crystal & system & theory & remark & relative energy ΔE of the reactant complex (free gas + empty glass = 0) [eV] \\
\hline
GeSe in the amorphous state & reaction Ge-Se + HF → Ge-F + H-Se of one molecule with one Ge-Se bond, site selected for a low-lying product state, Ge–Se distance 2.4 Å, first shell of 4 Se for the attacked Ge and 2 Ge for the leaving Se, Ge–Se–Ge = 94° & r2SCAN on r2SCAN+rVV10 geometries & not checked against measurements; a learned potential made the glass & -0.05 \\
OSG (SiCOH) with one methyl group per Si atom (modeled as Si$_{22}$C$_{22}$O$_{33}$H$_{66}$) & reaction Si-CH3 + H2S → Si-SH + CH4 of one molecule with one Si-CH3 bond, at one typical 1.84 Å bond, attacked Si bonded to O at 1.63, 1.63, 1.63 Å and C at 1.84 Å, leaving C bonded to 3 H and 1 Si at 111°, 111° and 111° to the bond & rev-vdW-DF2 on r2SCAN+rVV10 geometries & not checked against measurements; the glass is a bond-switching model & 0.02 \\
porous OSG low-k dielectric (SiCOH) with Si:CH3 = 3:2 (represented by Si$_{27}$C$_{18}$O$_{45}$H$_{54}$) & reaction Si-O + CH3OH → Si-OCH3 + H-O of one molecule with one Si-O bond, attack on Si bonded to 3 O and 1 C, cleaving one 1.64 Å bond to O that bridges 2 Si at 128°, site chosen for low TS energy & r2SCAN+rVV10 & not checked against measurements; the glass is a bond-switching model & -0.46 \\
As$_{2}$Se$_{3}$ in the amorphous state & reaction As-Se + HF → As-F + H-Se of one molecule with one As-Se bond, site selected for a low-lying product state, As–Se distance 2.43 Å, first shell of 3 Se for the attacked As and 2 As for the leaving Se, As–Se–As = 88° & r2SCAN on r2SCAN+rVV10 geometries & not checked against measurements; a learned potential made the glass & -0.30 \\
Si$_{28}$B$_{6}$P$_{4}$O$_{75}$ model of BPSG with three B and two P for every 14 Si & reaction P-O + CH3OH → P-OCH3 + H-O of one molecule with one P-O bond, at a single typical bond 1.57 Å long, where the attacked phosphorus has 4 P–O bonds and the leaving oxygen has 1 O–P and 1 O–Si bonds 123° apart & PBE0-D3(BJ) on r2SCAN+rVV10 geometries & not checked against measurements; the glass is a bond-switching model & -0.56 \\
GeSe$_{2}$ in the amorphous state & reaction Ge-Se + HF → Ge-F + H-Se of one molecule with one Ge-Se bond, site selected for a low-lying product state, Ge–Se distance 2.4 Å, first shell of 4 Se for the attacked Ge and 2 Ge for the leaving Se, Ge–Se–Ge = 79° & r2SCAN+rVV10 & not checked against measurements; a learned potential made the glass & -0.39 \\
GeS$_{2}$ in the amorphous state & reaction S-S + HCl → S-Cl + H-S of one molecule with one S-S bond, at one 2.06 Å bond picked for a low product, with the attacked S bonded to 1 S and 1 Ge, and the leaving S to 1 S and 1 Ge at an angle of 114° to the bond & rev-vdW-DF2 on r2SCAN+rVV10 geometries & not checked against measurements; a learned potential made the glass & -0.47 \\
Si$_{42}$C$_{10}$O$_{64}$ model of amorphous silicon oxycarbide containing 9 at.% carbon and no hydrogen & reaction Si-C + HCl → Si-Cl + H-C of one molecule with one Si-C bond, local environment of one typical 1.89 Å bond: 2 O and 2 C around the attacked Si, 4 Si around the leaving C, whose remaining bonds make 82°, 112° and 120° with that bond & r2SCAN on r2SCAN+rVV10 geometries & not checked against measurements; the glass is a bond-switching model & -0.19 \\
GeO$_{2}$ in the amorphous state & reaction Ge-O + CH3OH → Ge-OCH3 + H-O of one molecule with one Ge-O bond, site selected for a low-lying product state, Ge–O distance 1.77 Å, first shell of 4 O for the attacked Ge and 2 Ge for the leaving O, Ge–O–Ge = 111° & PBE0-D3(BJ) on r2SCAN+rVV10 geometries & not checked against measurements; a learned potential made the glass; other bonds change too & -0.80 \\
Si$_{2}$N$_{2}$O in the amorphous state & reaction Si-N + HCl → Si-Cl + H-N of one molecule with one Si-N bond, single site selected for a low product, r(Si–N) = 1.87 Å, 1 O + 3 N on the attacked Si, 3 Si on the leaving N, angles to the bond 89°/153° & r2SCAN on r2SCAN+rVV10 geometries & not checked against measurements; a learned potential made the glass & 0.50 \\
Al$_{3}$O$_{3}$N in the amorphous state & reaction Al-O + H2 → Al-H + H-O of one molecule with one Al-O bond, for a single 1.74 Å bond selected for its low transition-state energy, attacked Al coordinated by 3 O and 1 N, leaving O by 3 Al at 117° and 126° to that bond & PBE0-D3(BJ) on r2SCAN+rVV10 geometries & not checked against measurements; a learned potential made the glass; the search is unsure in glasses with a metal & 0.47 \\
amorphous sp²-bonded BN & reaction B-N + HCl → B-Cl + H-N of one molecule with one B-N bond, at one 1.44 Å bond picked as typical, with the attacked B bonded to 3 N, and the leaving N to 3 B at angles of 110° and 119° to the bond & r2SCAN on r2SCAN+rVV10 geometries & not checked against measurements; the glass is a bond-switching model & 0.64 \\
hydrogenated amorphous silicon carbide (SiC:H) with 42% H (modelled as Si40C44H60) & reaction Si-Si + HBr → Si-Br + H-Si of one molecule with one Si-Si bond, at one 2.39 Å bond picked as typical, with the attacked Si bonded to 1 H, 2 C and 1 Si, and the leaving Si to 2 C and 2 Si at angles of 95°, 115° and 130° to the bond & PBE0-D3(BJ) on r2SCAN+rVV10 geometries & not checked against measurements; the glass is a bond-switching model & 0.35 \\
amorphous hydrogenated silicon carbonitride (a-SiCN:H) containing 21 at.% hydrogen (Si$_{46}$N$_{32}$C$_{26}$H$_{28}$ model) & reaction Si-H + H2 → Si-H + H2 of one molecule with one Si-H bond, at a 1.49 Å scissile bond chosen as representative, where the attacked silicon has 1 H, 1 N and 2 C ligands and the leaving hydrogen binds 1 Si & r2SCAN on r2SCAN+rVV10 geometries & not checked against measurements; the glass is a bond-switching model; this glass's gap and easiest reactions may be those of defects & 0.24 \\
hydrogenated amorphous carbon (a-C:H) with 36% H (modelled as C96H54) & reaction C=C + HCl → C(Cl)-CH of one molecule with one C=C bond, at one 1.32 Å bond picked as typical, with the attacked C bonded to 3 C, and the double bond's other C to 3 C at angles of 116° and 126° to the bond & r2SCAN on r2SCAN+rVV10 geometries & not checked against measurements; the glass is a bond-switching model & -0.16 \\
HfSiO$_{4}$ in the amorphous state & reaction Hf-O + H2S → Hf-SH + H-O of one molecule with one Hf-O bond, local geometry of one bond selected for a low transition state: length 2.09 Å, Hf–O–Hf angles involving it 97° and 151°, 6 O nearest neighbours at the attacked Hf, 3 Hf at the leaving O & r2SCAN+rVV10 & not checked against measurements; a learned potential made the glass; the search is unsure in glasses with a metal & -1.07 \\
LaAlO$_{3}$ in the amorphous state & reaction La-O + H2 → La-H + H-O of one molecule with one La-O bond, attack at La in 8-fold O coordination, breaking a typical 2.5 Å bond to O, which has 1 Al and 3 La nearest neighbors and bond angles of 92°, 98° and 104° with that bond & rev-vdW-DF2 on r2SCAN+rVV10 geometries & not checked against measurements; a learned potential made the glass; other bonds change too; the search is unsure in glasses with a metal; includes a lasting rearrangement of the glass & 0.96 \\
amorphous Hf2Si2O5N2 & reaction Si-N + HBr → Si-Br + H-N of one molecule with one Si-N bond, at one 1.78 Å bond picked for a low transition state, with the attacked Si bonded to 2 O and 2 N, and the leaving N to 1 Si and 3 Hf at angles of 98°, 112° and 136° to the bond & r2SCAN+rVV10 & not checked against measurements; a learned potential made the glass; other bonds change too; the search is unsure in glasses with a metal & 0.42 \\